intermetallic Ni4PtIn (F-43m)
functional: r²SCAN
real part of the relative permittivity at 633 nm: -8.9
imaginary part of the dielectric function at 633 nm: 21